First-principles data

La$_{2}$FeIr$_{4}$Ge$_{3}$ (P$\bar{4}$m2) | optB88-vdW (remark: not the ground state; doubtful: it includes the strain energy of another functional's geometry) | formation energy: -0.6 eV atom⁻¹
AgHoO$_{2}$ (R$\bar{3}$m), at the lattice parameters of NaHoO$_{2}$ | GGA-PBEsol | mean NN distance: 2.319 Å | avg. NN distance at the Ag site (6 neighbors): 2.539 Å
Cs2LiLuI6 (P4/mmm), P4/mmm order with 67% unlike pairs | r²SCAN | total-energy difference E − E(ordered Fm$\bar{3}$m): 28.90 meV/atom
Pd$_{3}$Cu$_{2}$In$_{2}$ (R$\bar{3}$m), +0.5% (0001) biaxial strain | r2SCAN+SOC | DOS near E$_{F}$ (about ±0.2 eV): 0.343 states/eV per atom